Calculated properties

| formula | case | theory | remark | Fermi level depth below the valence band maximum (undoped host, rigid-band approximation, same hole concentration) [eV] | rigid-band density of states at the Fermi level of the undoped host at the same hole concentration [per eV per cm³] |
|---|---|---|---|---|---|
| SiGe (F-43m) at 6.25% V occupancy of the Ge site (1.5×10²¹ V atoms per cm³) | ordered alloy, periodic array of neutral dopants, at the undoped r2SCAN lattice, no spin-orbit coupling | TASK on r2SCAN geometries | not checked against measurements | 0.501 | 5e+21 |